Computed values

Formula; Symmetry; System; Theory; IP [eV]
Br4Cl2PdRb2; I4/mmm; (101) surface, 11.8 Å thick; DFT-PBEsol; 6.04